formula & space group & functional & shear modulus [GPa] & Young's modulus [GPa] & Poisson ratio & density [g/cm³] & hydrostatic bulk modulus [GPa] & universal anisotropy index \\
\hline
monoclinic Ba2SrSnSe4 & P2/m, no. 10 & r2SCAN+rVV10 & 24.9 & 63.1 & 0.27 & 5.11 & 45.1 & 1.5 \\
tetragonal Y3AsP2 & I4/mmm, no. 139 & DFT-r2SCAN & 61.8 & 150 & 0.21 & 4.75 & 86.9 & 0.37 \\
YPt2Ge2 & P4/nmm & DFT-r2SCAN & 20.6 & 59.1 & 0.43 & 11.3 & 141 & 4.1 \\
tetragonal Ti4Co5Ni & P4/mmm, no. 123 & DFT-r2SCAN & 93.3 & 236 & 0.26 & 7.06 & 166 & 0.12 \\
ScInS3 & P21/m & r2SCAN+rVV10 & 14.4 & 37.6 & 0.30 & 3.47 & 28.1 & 3.8 \\
monoclinic HfTi2TaN4 & P2/m, no. 10 & DFT-r2SCAN & 175 & 439 & 0.25 & 10.3 & 295 & 0.41 \\
monoclinic PdRhSe4 & P2/m, no. 10 & r2SCAN+rVV10 & 27.4 & 72.5 & 0.32 & 7.39 & 61.9 & 2.0 \\
hexagonal HfZr2 & P6/mmm, no. 191 & DFT-r2SCAN & 59.7 & 150 & 0.26 & 8.82 & 103 & 0.27 \\
monoclinic MnRhZn & Cm, no. 8 & DFT-r2SCAN & 65.7 & 172 & 0.31 & 8.98 & 149 & 1.6 \\
Ca2RhPt3Si4 & P-4m2 & DFT-r2SCAN & 62.1 & 163 & 0.31 & 8.58 & 145 & 0.08 \\
orthorhombic LiBaYS3 & Cmcm, no. 63 & DFT-r2SCAN & 29.2 & 74.0 & 0.27 & 3.84 & 51.9 & 1.2 \\
Tm8CoIn3 & P63mc & DFT-r2SCAN & 36.8 & 91.5 & 0.25 & 9.47 & 59.1 & 0.24 \\
tetragonal Pd5HgSe & P4/mmm, no. 123 & DFT-r2SCAN & 43.4 & 118 & 0.36 & 11.6 & 146 & 0.28 \\
trigonal Sr3ScSn2O9 & P-3m1, no. 164 & DFT-r2SCAN & 83.5 & 212 & 0.27 & 5.63 & 153 & 0.26 \\
monoclinic AgAuP3 & C2/m, no. 12 & DFT-r2SCAN & 25.5 & 69.3 & 0.36 & 6.76 & 74.6 & 5.1 \\
hexagonal Ti6RhAs2 & P-62m, no. 189 & DFT-r2SCAN & 78.4 & 200 & 0.28 & 6.21 & 149 & 0.13 \\